Computed values

crystal, space group, method, longitudinal speed of sound [km/s], transverse speed of sound [km/s], Debye temperature [K], observed
MgCu2, Fd-3m, r²SCAN, 5.13, 2.61, 360, Debye temperature 332 K (C15)